First-principles data

Within HISS, interstitial O in amorphous InGaZnO4 of low density (5.53 g/cm³) (remark: a learned potential made the glass; not checked against measurements; it may sooner change its charge at some sites; a lower hop is often missed) is found to have a standard deviation over sites of the lowest single-hop barrier (charge -2, the spare oxide ion moves on) of 0.39 eV.

interstitial H in non-crystalline Ga-Sn oxide of metal ratio Ga:Sn = 1:1 was studied in HSE06 (relaxed in HSE06) (remark: a learned potential made the glass; not checked against measurements), where its site-to-site standard deviation of the minimum single-hop proton migration barrier to another O, q = +1 equals 0.26 eV.

Within HISS, O interstitial in 4:2:3 (In:Ga:Zn) amorphous In-Ga-Zn oxide (remark: a learned potential made the glass; not checked against measurements; it may sooner change its charge at most sites; a lower hop is often missed) is found to have a standard deviation over sites of the lowest single-hop barrier (charge 0, the O-O bond passes to another pair of O) of 0.25 eV.

Within HSE06 (relaxed in HSE06), missing oxygen atom in amorphous In-Hf-Zn oxide with In, Hf and Zn in the atomic ratio 3:1:2 (remark: a learned potential made the glass; not checked against measurements) is found to have a std. dev. over sites of the lowest single-hop barrier for the vacancy to move, charge +2 of 0.29 eV.

O interstitial in 1:1:2 (In:Ga:Zn) amorphous In-Ga-Zn oxide was studied in r²SCAN (remark: a learned potential made the glass; not checked against measurements; it may sooner change its charge at some sites; a lower hop is often missed), where its standard deviation over sites of the lowest single-hop barrier (charge -2, the spare oxide ion moves on) equals 0.38 eV.

Within DD-PBE0, chlorine incorporated in place of oxygen in an amorphous In-Ga-O network (In-to-Ga ratio of 1 to 5) (remark: a learned potential made the glass; not checked against measurements; a lower hop is often missed; one hop doesn't show how mobile it is; the sites that gave a value needn't be typical) is found to have a std. dev. over sites of the minimum single-hop Cl migration energy, charge state +1 of 0.68 eV.

H interstitial in 3:1:2 (In:W:Zn) amorphous In-W-Zn oxide was studied in HSE06 (relaxed in HSE06) (remark: a learned potential made the glass; not checked against measurements), where its site-to-site standard deviation of the minimum single-hop proton migration barrier to another O, q = +1 equals 0.29 eV and its σ(Em,min) over sites, metal-bound H → OH, q = -1 equals 0.28 eV.

Within HISS, H interstitial in 4:1:1 (In:Sn:Zn) amorphous In-Sn-Zn oxide (remark: a learned potential made the glass; not checked against measurements) is found to have a site-to-site standard deviation of the minimum single-hop proton migration barrier to another O, q = +1 of 0.24 eV.